Crystal	Space group	Method	V/N [A^3/atom]
Rh₂IrCu₃	Amm2, no. 38	HSE06	13